At the r2SCAN+rVV10 level, KNaBeBr4 in P21/m shows an effective mass mn* for electrons 17° away from the c axis of 0.33 m₀, a me* (17° from a*) of 0.35 m₀ and an electron effective mass me* along the b direction of 0.37 m₀.